DFT results

We ran LDA on Pca2₁ ZrO2 ((011) film at -2% biaxial strain) (remark: not checked against measurements) and found that its tr(ε^S)/3 (static, relative) is 23.7, its through-thickness static dielectric constant at fixed strain is 25.4, its one third of the trace of the optical dielectric tensor is 5.51, its static dielectric constant along the long a axis at fixed strain is 20.0, its clamped static relative permittivity along b is 25.8 and its static dielectric tensor component ε_33 at fixed strain, with 3 along the polar axis c is 25.4. When polar orthorhombic (Pca21) HfO2 with Ca on 6.25% of the cation sites and compensating vacancies on 3.12% of the O sites ((111) film at +2% biaxial strain, one quasi-random Hf30Ca2O62 cell) is calculated with LDA (remark: not checked against measurements), the tr(ε^S)/3 (static, relative) is 24.3, the through-thickness static dielectric constant at fixed strain is 25.5, the one third of the trace of the optical dielectric tensor is 5.01, the static dielectric constant along the long a axis at fixed strain is 21.5, the clamped static relative permittivity along b is 25.4 and the static dielectric tensor component ε_33 at fixed strain, with 3 along the polar axis c is 26.1. When polar orthorhombic (Pca21) HfO2 with Sc on 6.25% of the cation sites and compensating vacancies on 1.56% of the O sites ((111) film at -1% biaxial strain, one quasi-random Hf30Sc2O63 cell) is calculated with r2SCAN+rVV10 (remark: not checked against measurements), the tr(ε^S)/3 (static, relative) is 20.1, the through-thickness static dielectric constant at fixed strain is 20.6, the one third of the trace of the optical dielectric tensor is 4.70, the static dielectric constant along the long a axis at fixed strain is 18.0, the clamped static relative permittivity along b is 21.3 and the static dielectric tensor component ε_33 at fixed strain, with 3 along the polar axis c is 21.1. We ran LDA on (Sc, V) co-doped monoclinic ZrO2 (P21/c) with 3.12% Sc and 3.12% V on the cation sites (stress-free, one quasi-random Zr30ScVO64 cell) and found that its tr(ε^S)/3 (static, relative) is 20.7, its lowest principal clamped static permittivity ε^S is 16.5, its middle principal static relative permittivity at fixed strain is 21.9 and its largest eigenvalue of the static dielectric tensor at fixed strain is 23.9. When monoclinic (P21/c) HfO2 with Nb on 12.5% of the cation sites and N on 6.25% of the anion sites (stress-free, one quasi-random Hf28Nb4O60N4 cell) is calculated with r²SCAN, the tr(ε^S)/3 (static, relative) is 20.0, the lowest principal clamped static permittivity ε^S is 15.9, the middle principal static relative permittivity at fixed strain is 21.5 and the largest eigenvalue of the static dielectric tensor at fixed strain is 22.8. When the polar Pca2₁ phase of Hf0.5Zr0.5O2 with 3.12 cat.% Mg and compensating vacancies on 1.56% of O sites ((001) film at +3% biaxial strain, one quasi-random Zr16Hf15MgO63 cell) is calculated with PBEsol (remark: not checked against measurements), the tr(ε^S)/3 (static, relative) is 28.5, the through-thickness static dielectric constant at fixed strain is 29.1, the one third of the trace of the optical dielectric tensor is 5.22, the static dielectric constant along the long a axis at fixed strain is 22.6, the clamped static relative permittivity along b is 33.7 and the static dielectric tensor component ε_33 at fixed strain, with 3 along the polar axis c is 29.1. When m-HfO2 (space group P21/c) with substitutional La at 3.12% of cation sites and F at 1.56% of anion sites (stress-free, one quasi-random Hf31LaO63F cell) is calculated with HSE06, the tr(ε^S)/3 (static, relative) is 17.3, the lowest principal clamped static permittivity ε^S is 14.6, the middle principal static relative permittivity at fixed strain is 17.8 and the largest eigenvalue of the static dielectric tensor at fixed strain is 19.4. We ran PBEsol on the polar Pca2₁ phase of Hf0.5Zr0.5O2 with 6.25 cat.% Sc and compensating vacancies on 1.56% of O sites ((001) film at +2% biaxial strain, one quasi-random Hf15Zr15Sc2O63 cell) (remark: not checked against measurements) and found that its tr(ε^S)/3 (static, relative) is 26.4, its through-thickness static dielectric constant at fixed strain is 27.0, its one third of the trace of the optical dielectric tensor is 5.27, its static dielectric constant along the long a axis at fixed strain is 22.5, its clamped static relative permittivity along b is 29.7 and its static dielectric tensor component ε_33 at fixed strain, with 3 along the polar axis c is 27.0.